Calculated properties

formula & symmetry & functional & remark & result & observed \\
\hline
ZrNi4Ga3 & R-3m & r2SCAN & - & resistivity times mean free path along worst axis 11.7 ×10⁻¹⁶ Ω m² & - \\
SrCaRhCu & #38 & r2SCAN & - & field gradient Vzz (Sr) 4.18 ×10²¹ V/m²; field gradient's asymmetry (Sr) 0.03; quadrupole coupling size (Sr) 30.9 MHz; highest NQR line (Sr) 5.14 MHz; field gradient Vzz (Ca) -2.09 ×10²¹ V/m²; field gradient's asymmetry (Ca) 0.75 & - \\
La$_{2}$Au$_{3}$Zn & #69 & r2SCAN & - & reflectance (450 nm) 52 %; reflectance (550 nm) 58 %; reflectance (633 nm) 72 %; reflectance (650 nm) 73 % & - \\
ordered La$_{2}$ZnIn$_{0.5}$Al$_{0.5}$ & #166 & r2SCAN & - & resistivity times mean free path along worst axis 35.7 ×10⁻¹⁶ Ω m² & - \\
KAs & #19 & r2SCAN & - & r2SCAN gap without the coupling 1.02 eV & - \\
Sc$_{5}$Te & #123 & r2SCAN & - & log moment slope with log volume 3.37; hydrostatic bulk modulus 63.3 GPa & - \\
MnRhPt2 & P4/mmm & r2SCAN & metallic, and in good metals electrons carry most of the heat & bulk over shear modulus 2.07; longitudinal sound speed 4.85 km/s; transverse sound speed 2.63 km/s; mean sound speed 2.94 km/s; Debye temperature 358 K; minimum lattice thermal conductivity 0.94 W/(m K) & - \\
LiPt$_{2}$Al & #139 & r2SCAN & - & permittivity at 633 nm (ε1) -9.9; permittivity at 633 nm (ε2) 17 & - \\
HfSb & #198 & r2SCAN & - & formation energy -0.61 eV per atom & - \\
AgZnGa$_{3}$ & #63 & r2SCAN & - & formation energy 0.08 eV per atom & - \\
FeIr$_{2}$ & #141 & HSE06 & - & calculated band gap 0.00 eV & - \\
Li$_{2}$RbSb & Pmmn & r²SCAN+rVV10 & - & electron effective mass 0.29 electron masses & - \\
Zr2Nb4C3As3 & C2/c & r2SCAN & - & plasma frequency 3.05 eV; rms Fermi velocity 4.73 ×10⁵ m/s; resistivity times mean free path 26.2 ×10⁻¹⁶ Ω m²; lowest plasma frequency 2.82 eV; highest plasma frequency 3.16 eV; resistivity times mean free path along best axis 24.2 ×10⁻¹⁶ Ω m² & - \\
Sr3ReH7 & P63/mmc & HSE06 & - & calculated band gap 1.72 eV & - \\
Ca$_{2}$Mg$_{3}$ & #123 & r2SCAN & - & reflectance (450 nm) 65 %; reflectance (550 nm) 71 %; reflectance (633 nm) 75 %; reflectance (650 nm) 76 % & - \\
NaIF$_{4}$ & #140 & r2SCAN & - & volume 15.7 Å³ per atom & - \\
La$_{2}$CoSi$_{3}$ & #191 & r2SCAN & - & shear modulus 67.4 GPa; Young's modulus 160 GPa; Poisson ratio 0.19; density 5.53 g/cm³; hydrostatic bulk modulus 84.1 GPa; universal anisotropy index 0.12 & - \\
ScZrPt$_{2}$ & #38 & r2SCAN & - & mean interband ε2 from 800 to 2500 nm 44 & - \\
Cs$_{3}$PSe$_{4}$ & #62 & r²SCAN+rVV10 & - & volume 36.6 Å³ per atom & - \\
Ni$_{2}$Pt$_{2}$Zn$_{3}$ & #12 & r2SCAN & - & interband ε2 (0.5 eV) 65; interband ε2 (0.75 eV) 49; interband ε2 (1 eV) 36; interband ε2 (1.25 eV) 27; interband ε2 (1.5 eV) 23; interband ε2 (2 eV) 18 & - \\
Pt$_{4}$Zn$_{3}$In & #139 & r2SCAN & - & field gradient Vzz (In) -6.83 ×10²¹ V/m²; field gradient's asymmetry (In) 0.00; quadrupole coupling size (In) 128 MHz; highest NQR line (In) 21.3 MHz & - \\
Sn$_{2}$MoO$_{6}$ & #136 & r²SCAN+U & - & density 6.63 g/cm³ & - \\
CeCoIn5 & P4/mmm & r2SCAN & metallic, and in good metals electrons carry most of the heat & bulk over shear modulus 1.61; longitudinal sound speed 3.87 km/s; transverse sound speed 2.26 km/s; mean sound speed 2.50 km/s; Debye temperature 262 K; minimum lattice thermal conductivity 0.58 W/(m K) & Debye temperature 161 K \\
BiScS2 & P1 & HSE06 & - & calculated band gap 0.61 eV & - \\